When NbMoN (P4/nmm) is calculated with r2SCAN meta-GGA (remark: doubtful), the Drude plasma energy (along c) is 2.343 eV.
When NbNi2Al (P4/mmm) is calculated with r2SCAN+rVV10 (remark: doubtful), the Drude plasma energy (along c) is 4.975 eV.
When Zn3Ta (P-6m2) is calculated with GGA-PBEsol (remark: doubtful), the Drude plasma energy (along c) is 3.914 eV and the resistivity times mean free path, ρλ (along c) is 19.55 10⁻¹⁶ Ω m².
We ran GGA-PBEsol on MgBa2 (I4/mmm) (remark: doubtful) and found that its Drude plasma energy (along c) is 2.502 eV.
We ran GGA-PBEsol on GaNiTi2 (P4/mmm) (at the lattice parameters of Sc2NiGa) (remark: doubtful: two programs disagree under PBEsol) and found that its Drude plasma energy (along c) is 2.768 eV.
When Ta2Si (P4/nmm) is calculated with r2SCAN meta-GGA (remark: doubtful), the Drude plasma energy (along c) is 3.787 eV and the resistivity times mean free path, ρλ (along c) is 17.59 10⁻¹⁶ Ω m².
We ran r2SCAN meta-GGA on BaNiGe (P4/nmm) (on the lattice of CaNiGe) (remark: doubtful) and found that its Drude plasma energy (along c) is 2.751 eV.
We ran GGA-PBEsol on HfY2O3 (I4/mmm) (at the lattice parameters of Y2HfN3) (remark: doubtful: two programs disagree under PBEsol) and found that its Drude plasma energy (along c) is 5.471 eV.
We ran GGA-PBEsol on Zn2Au2ZrSr (P-3m1) (remark: doubtful) and found that its Drude plasma energy (along c) is 2.342 eV and its resistivity times mean free path, ρλ (along c) is 38.15 10⁻¹⁶ Ω m².
We ran r2SCAN meta-GGA on Zn2LaSrSb2 (P-3m1) (at the lattice parameters of SrLaCu2Sb2) (remark: doubtful) and found that its Drude plasma energy (along c) is 3.328 eV and its resistivity times mean free path, ρλ (along c) is 19.49 10⁻¹⁶ Ω m².
When Sc3C2 (R-3m) is calculated with r2SCAN meta-GGA (remark: doubtful), the Drude plasma energy (along c) is 0.200 eV and the resistivity times mean free path, ρλ (along c) is 3712 10⁻¹⁶ Ω m².
We ran r2SCAN meta-GGA on Al3AuSr (I4mm) (remark: doubtful) and found that its Drude plasma energy (along c) is 5.352 eV.
When MoTi2Zn (P4/mmm) is calculated with r2SCAN meta-GGA (remark: doubtful), the Drude plasma energy (along c) is 3.973 eV.
We ran r2SCAN meta-GGA on SrAlPd2Ga (I-4m2) (on the lattice of SrMgPd2Ga) (remark: doubtful) and found that its Drude plasma energy (along c) is 3.863 eV and its resistivity times mean free path, ρλ (along c) is 25.92 10⁻¹⁶ Ω m².
We ran r2SCAN meta-GGA on SrAu2Sn2 (I4/mmm) (on the lattice of SrAu2Al2) (remark: doubtful) and found that its Drude plasma energy (along c) is 5.197 eV.
When Al3NiCoRu (P4mm) ((001) plane strained biaxially by -1%) is calculated with r2SCAN meta-GGA (remark: doubtful), the Drude plasma energy (along c) is 3.448 eV.
When Sn2Co2Si (P-3m1) is calculated with GGA-PBEsol (remark: doubtful: two programs disagree under PBEsol), the Drude plasma energy (along c) is 4.025 eV and the resistivity times mean free path, ρλ (along c) is 14.34 10⁻¹⁶ Ω m².
When RhAu (P-6m2) is calculated with r2SCAN meta-GGA, the Drude plasma energy (along c) is 5.966 eV, the resistivity times mean free path, ρλ (mean over directions) is 6.727 10⁻¹⁶ Ω m², the resistivity times mean free path, ρλ (in the basal plane) is 6.665 10⁻¹⁶ Ω m² and the resistivity times mean free path, ρλ (along c) is 6.856 10⁻¹⁶ Ω m².
When SnInZr2 (P4/mmm) is calculated with GGA-PBEsol (remark: doubtful), the Drude plasma energy (along c) is 3.760 eV.
We ran r2SCAN meta-GGA on BaCaMo2N2 (P-4m2) (remark: doubtful: two programs disagree under PBEsol) and found that its Drude plasma energy (along c) is 2.024 eV and its resistivity times mean free path, ρλ (along c) is 72.14 10⁻¹⁶ Ω m².
We ran r2SCAN+D3(BJ)-ATM on infinite-layer CuSrO2 (remark: doubtful) and found that its Drude plasma energy (along c) is 0.402 eV.
We ran GGA-PBEsol on Ga2Ni3Ge (P-3m1) (remark: doubtful) and found that its Drude plasma energy (along c) is 5.594 eV.
When MgNi2La (R-3m) is calculated with GGA-PBEsol (remark: doubtful), the Drude plasma energy (along c) is 2.916 eV.
We ran DFT-LDA on CoPtO2 delafossite (remark: doubtful) and found that its Drude plasma energy (along c) is 0.181 eV and its resistivity times mean free path, ρλ (along c) is 9904 10⁻¹⁶ Ω m².
When Sc2SbTe (P4/mmm) is calculated with GGA-PBEsol, the Drude plasma energy (along c) is 4.235 eV, the resistivity times mean free path, ρλ (mean over directions) is 17.14 10⁻¹⁶ Ω m², the resistivity times mean free path, ρλ (in the basal plane) is 17.27 10⁻¹⁶ Ω m², the resistivity times mean free path, ρλ (along c) is 16.87 10⁻¹⁶ Ω m², the energy relative to the R-3m structure is 1.95 meV/atom and the Poisson's ratio (Hill average) is 0.269.
When CuRh (P4/mmm) is calculated with GGA-PBEsol, the Drude plasma energy (along c) is 5.816 eV, the resistivity times mean free path, ρλ (mean over directions) is 4.746 10⁻¹⁶ Ω m², the resistivity times mean free path, ρλ (in the basal plane) is 4.342 10⁻¹⁶ Ω m² and the resistivity times mean free path, ρλ (along c) is 5.831 10⁻¹⁶ Ω m².
We ran BEEF-vdW on Ti2PtN (R-3m) (remark: doubtful) and found that its Drude plasma energy (along c) is 2.112 eV.
We ran r2SCAN meta-GGA on Hf2CS (R-3m) (at the lattice parameters of Hf2CSe) (remark: doubtful) and found that its Drude plasma energy (along c) is 0.999 eV, its resistivity times mean free path, ρλ (mean over directions) is 23.17 10⁻¹⁶ Ω m² and its resistivity times mean free path, ρλ (along c) is 183.7 10⁻¹⁶ Ω m².
When SnGaO2 (R-3m) is calculated with r2SCAN meta-GGA (remark: doubtful), the Drude plasma energy (along c) is 1.600 eV and the resistivity times mean free path, ρλ (along c) is 203.5 10⁻¹⁶ Ω m².
We ran GGA-PBEsol on Y5Ag (P4/mmm) (remark: doubtful) and found that its Drude plasma energy (along c) is 2.150 eV.
When Cu5W (P-62m) is calculated with GGA-PBEsol (remark: doubtful), the Drude plasma energy (along c) is 3.092 eV.
We ran GGA-PBEsol on Sc3In2Al (P4/mmm) (remark: doubtful) and found that its Drude plasma energy (along c) is 3.077 eV.